Computed values

Au1 Na1 O4 Sc2 (space group C2/m, no. 12), ε = -2.4% along [100], all other strain components zero by MACE-MPA-0 (machine-learned potential) -> strain-induced change in total energy 7.036 meV per atom, uniaxial normal stress (compression negative) -6.692 GPa
Al2 Ga1 N4 Sc1 (space group Pm, no. 6), +1.5% (010) biaxial strain by r2SCAN -> strain-induced change in total energy 5.786 meV per atom, average in-plane stress (tensile positive) 5.310 GPa
cubic potassium hexabromoplatinate(IV), +2.4% shear, axes [110] and [001] by PET-OMat-S (machine-learned potential) -> strain-induced change in total energy -2.922 meV per atom, shear stress τ 0.074 GPa
As1 Nb1 P1 Ta1 (space group Imm2, no. 44), ε = +3% along [100], all other strain components zero by PET-MAD-S 1.6 (machine-learned potential) -> strain-induced change in total energy 12.96 meV per atom, uniaxial normal stress (compression negative) 8.161 GPa